1. YAuGe [P6$_3$mc, no. 186]: r²SCAN formation energy -0.9 eV/atom
2. (112)-oriented SrLaNiTaO6 surface [Pc]: r2SCAN+U surface energy 1.4 J/m2
3. Ca$_8$Gd$_{15}$AuO$_{32}$ [R$\bar{3}$m, no. 166]: HSE theoretical band gap 2.3 eV
4. CsGaGe4Se10 [I-4]: r²SCAN electronic permittivity by r2SCAN 4.43
5. CsNaMoO$_4$ [F$\bar{4}$3m, no. 216]: HSE theoretical band gap 5.7 eV
6. Ac$_5$AgS$_4$ [P4/mmm, no. 123]: r2SCAN+rVV10 volume 29 Å³/atom
7. Gd$_3$GeO$_5$N [Cmc2$_1$, no. 36], (131) surface: r²SCAN (remark: may be polar) surface energy 1.4 J/m2
8. Hf3TaWSi3N [P-31m], (21-30) surface: r²SCAN work function 4.5 eV
9. Pd$_8$InB [P$\bar{3}$1m, no. 162], (0001) surface: RPBE adsorption energy of C by RPBE 2.69 eV, adsorption energy of CH3 by RPBE 1.12 eV, adsorption energy of C less that of CH3 by RPBE 1.57 eV
10. Pt$_3$Bi$_2$Sb [Cmcm, no. 63], (100) surface: r²SCAN adsorption energy of whole H2S in r2SCAN -0.33 eV
11. Ta5CN4 [R-3m], (01-15) surface: r²SCAN surface energy 2.9 J/m2
12. Ni$_4$IrB$_3$ [I4/mcm, no. 140], (001) surface, non-spin-polarized: r²SCAN (remark: perhaps lowered by a distortion) surface energy 1.8 J/m2
13. MgAl$_2$GeN$_4$ [Cmmm, no. 65]: HSEsol formation energy -1.0 eV/atom
14. Ba5SrPb2Ti3SnO18 [Cm]: r²SCAN volume 14 Å³/atom
15. K$_2$Zn$_{13}$Te$_{14}$ [P$\bar{4}$m2, no. 115]: r²SCAN density 5.31 g/cm³, energy above competing phases 29 meV/atom, cohesive energy 2.44 eV/atom
16. Na$_5$Ta$_{12}$N$_{20}$ [C2/m, no. 12], (001) surface: r²SCAN surface energy 0.9 J/m2
17. LaScPd [Amm2, no. 38]: r²SCAN shear modulus 9 GPa, Young's modulus 26 GPa
18. quaternary Heusler MnCoNiSn: r²SCAN formation energy -0.2 eV/atom
19. AlO(OH) [Pmn21]: HSE theoretical band gap 7.9 eV
20. Ca$_2$Dy$_{15}$I$_{16}$Cl$_{31}$ [P1, no. 1]: optB86b-vdW formation energy -2.1 eV/atom
21. Hg2Cd2Te3Se [Pmm2]: r2SCAN+rVV10 shear modulus 13 GPa, Young's modulus 36 GPa
22. Zn$_2$PtO$_4$ [Cmm2, no. 35], (110) surface: r²SCAN (remark: may be polar) surface energy 1.6 J/m2
23. Y3As2O [P4/nmm]: r²SCAN net magnetic moment 0.0 μB/atom
24. CaMg2Mn2(CN2)5 [P-1], (-211) surface: HSE06, as a correction to r2SCAN+rVV10 ionisation energy by HSE06 5.15 eV, electron affinity by HSE06 1.08 eV
25. Cs$_{16}$Ag$_8$Bi$_7$AuCl$_{48}$ [I4/mmm, no. 139]: r²SCAN net magnetic moment 0.0 μB/atom
26. Ge$_9$Se$_{16}$F$_4$ [I$\bar{4}$, no. 82]: r2SCAN+rVV10 bulk modulus 19 GPa
27. Ti$_{16}$Ru$_{15}$Sb [Fm$\bar{3}$m, no. 225], (331) surface: GGA-PBEsol surface energy 2.7 J/m2
28. Co$_5$Ga$_4$Sb$_2$ [C2/m, no. 12]: r²SCAN largest atomic moment 0.76 μB, magnetisation 0.00 T, size of the spin polarisation at Fermi level 0.00 %, lead of parallel spins over the best other order -25.1 meV per magnetic atom
29. Hf$_{12}$Co$_{15}$Al$_{32}$ [P4/mmm, no. 123]: r²SCAN volume 14 Å³/atom
30. ordered Ge$_{0.25}$Si$_{0.75}$O$_2$ [P$\bar{4}$, no. 81]: r²SCAN density 2.09 g/cm³, energy above competing phases 44 meV/atom, cohesive energy 6.06 eV/atom
31. Li$_2$MnFeO$_4$ [Imma, no. 74]: r2SCAN+U formation energy -2.0 eV/atom
32. Cu$_3$Be$_2$B$_3$Te$_8$ [P$\bar{4}$, no. 81]: HSE theoretical least direct gap 1.77 eV